Simulation summary

formula	space group	case	method	remark	result
ZrGeSi	Cmcm, #63	(021) face	r2SCAN	-	surface energy 1.2 J/m2
SrN	C2/m	-	r2SCAN+rVV10	-	bulk modulus 44 GPa
LaRh intermetallic	P6<sub>3</sub>/mmc, #194	-	r2SCAN	-	computed band gap 0.0 eV
strontium platinum phosphide SrPt<sub>4</sub>P<sub>6</sub>	R-3, #148	-	r2SCAN	-	bulk modulus 155 GPa
ordered Hg<sub>0.25</sub>Cd<sub>0.75</sub>Te	P-43m, #215	-	r2SCAN+rVV10	-	elongation of the equilibrium shape 1; flatness of the equilibrium shape 1; mean surface energy of the equilibrium shape 0.34 J/m²; formation energy of a 5 nm particle -0.330 eV per atom; sphericity of the equilibrium shape 0.94
KAg23Ni7InF48	P1	-	r2SCAN+U	-	shear modulus 15 GPa; Young's modulus 42 GPa
Si<sub>17</sub>O<sub>6</sub>N<sub>14</sub>	P2<sub>1</sub>, #4	compare: mixture	PBEsol	-	band gap in PBEsol 1.50 eV
barium zirconium phosphide BaZrP<sub>2</sub>	P6<sub>3</sub>/mmc, #194	-	r2SCAN	-	shear modulus 45 GPa; Young's modulus 113 GPa
Ti<sub>2</sub>Mo<sub>2</sub>Ru intermetallic	I4/mmm, #139	-	r2SCAN	-	mean energy of a set of vacancies 3.40 eV
zinc molybdenum nitride ZnMoN<sub>2</sub>	P6<sub>3</sub>mc, #186	H in an interstitial position	r2SCAN	-	volume that one added H atom takes up 4.4 Å³; change of the cell's net moment with one H atom added 0.00 μB
actinium cobalt oxide Ac<sub>2</sub>CoO<sub>4</sub>	I4/mmm, #139	-	r2SCAN	-	shear modulus 51 GPa; Young's modulus 135 GPa
Sr3WN4	Pmn21	-	r2SCAN+rVV10	-	energy of formation -1.2 eV/atom
Y<sub>2</sub>Zn<sub>6</sub>Th<sub>2</sub>O<sub>6</sub>S<sub>7</sub>	P-4m2, #115	(001) face	r2SCAN	may be polar	surface energy 2.4 J/m2
Li<sub>2</sub>SrSiO<sub>4</sub> (lithium strontium orthosilicate)	Ama2, #40	(131) face	r2SCAN	perhaps lowered by a distortion	surface energy 1.1 J/m2
Li<sub>2</sub>Ag<sub>2</sub>Zn<sub>2</sub>GeSiO<sub>8</sub>	P1, #1	-	HSE06	-	energy of formation -1.7 eV/atom
NaBaAgSiO4	I-4	-	HSE06	-	computed least direct gap 4.24 eV; computed band gap with spin-orbit coupling 3.37 eV